Simulation summary

Ag2CdSnTe3S in Cm / r²SCAN+rVV10 with independent particles and HSE06's gap / spread of the onset of absorption between polarisations 0.26 eV / electronic permittivity by independent particles 9.50 / limiting solar efficiency of a film 500 nm thick 20.6 % / absorption coefficient at 589 nm 18.04 per μm